First-principles data

compound  space group  theory  remark  ΔE_mix vs. I4/mmm MnSi2 and I4/mmm MnGe2 [meV/atom]
Mn2SiGe3  Amm2  MS0  not the ground state; doubtful: it includes the strain energy of another functional's geometry  21.80